| Compound | Space group | Method | Average volume per atom [Å³/atom] |
|---|---|---|---|
| CrFe2ScN | P4/mmm | PET-OMat-S (machine-learned potential) | 11.7 |